Simulation summary

Crystal & Space group & Method & Bulk modulus K [GPa] \\
\hline
Cu16Hg7RhSi8Te24S8 & #8 & r²SCAN+rVV10 & 61 \\
InB3O6 & R3 & r2SCAN & 134 \\
Mg36MoIr17 & P4/mmm & r2SCAN & 82 \\
Mg(ClO3)2·2H2O & #14 & r²SCAN+rVV10 & 26 \\
Ca3Nb2O8 & #166 & r2SCAN & 94 \\
HfSn6Te8 & #148 & r²SCAN+rVV10 & 19 \\
Se4N4 & #15 & r²SCAN+rVV10 & 15 \\
Sc3Sb2Te & #164 & r2SCAN & 68 \\